Q: What does PBEsol give for rhombohedral InSbSe2Te [No. 160] (remark: doubtful: the gap is so narrow that the bands may be crossed or inverted)?
A: The theoretical smallest direct gap is 0.194 eV.

Q: What does LDA give for HfSiO4 [P2] (on the lattice of TiSiO4)?
A: The theoretical smallest direct gap is 4.394 eV.

Task: estimate the WC result for tetragonal ScInN2 [No. 141].
Answer: theoretical smallest direct gap 1.880 eV

Q: What does r2SCAN give for a nanosheet of GaSbSeTe2 (remark: doubtful)?
A: The theoretical smallest direct gap is 0.875 eV.

Q: What does HSE06@PBE give for a sheet of Hf3S5Te?
A: The theoretical smallest direct gap is 2.356 eV.

Task: estimate the PBE+D3(BJ) result for Sb2SSeTe [R3m] (-0.75% biaxial strain in the (0001) plane).
Answer: theoretical smallest direct gap 0.599 eV

Q: What does HSE06 give for KNbCl6 [F-43m] (+1.6% biaxial strain in the (001) plane)?
A: The theoretical smallest direct gap is 3.031 eV.

Task: estimate the HSE06@PBE result for tetragonal GaBP2 [No. 115].
Answer: theoretical smallest direct gap 1.411 eV